DFT (PBEsol) gives the band of the Mo-O stretch of O bonded to Mo and Si (mixed with the skeletal bend at Si bonded to O and three Si; one mode per cell) at the reacting site after the step MoO2Cl2 → MoO2Cl* + Cl* on clean (100) face of silicon with p(2×2)-ordered buckled dimers (1.2 nm² per periodic cell) (remark: the product may have lower forms) a harmonic wavenumber of 609 cm-1. r2SCAN+rVV10 gives the band of the bend of OH bonded to Si (the 2nd highest in wavenumber of 3 such; one mode per cell) at the reacting site after the step O-H* + SiMe2(NMe2)2 → O-SiMe2(NMe2)* + HNMe2 on hydroxylated (101) face of α-cristobalite SiO2 with 4.9 OH nm⁻² present as single silanols (1.6 nm² per periodic cell) (remark: such values missed their lab check in r2SCAN+rVV10; the product may have lower forms) a harmonic wavenumber of 1045 cm-1 and a harmonic wavenumber with D in place of H of 794 cm-1.